Computed values

fluorinated bixbyite In2O3(111), with 3.4 bridging F per nm², after replacing 1.7 O per nm² by 2 F each, 1.78 nm² cell by r²SCAN+rVV10 (remark: from a provisional projection) -> mean ICOHP for F-In pairs where the added F binds to 2 In -3.07 eV, mean ICOBI per F–In bond, added F with 2 In neighbors 0.31
initially bare amorphous InGaZnO4, after adsorbing 0.9 HF per nm², 1.16 nm² cell by r²SCAN+rVV10 (remark: from a provisional projection; one patch of a glass that a learned potential made) -> mean F-In ICOHP (added F bonded to 1 In and 1 Zn, with at least one of those over 0.6 Å above it) -3.33 eV, mean F-In bond order ICOBI (added F bonded to 1 In and 1 Zn, with at least one of those over 0.6 Å above it) 0.31, mean F-Zn ICOHP (added F bonded to 1 In and 1 Zn, with at least one of those over 0.6 Å above it) -1.10 eV, mean F-Zn bond order ICOBI (added F bonded to 1 In and 1 Zn, with at least one of those over 0.6 Å above it) 0.12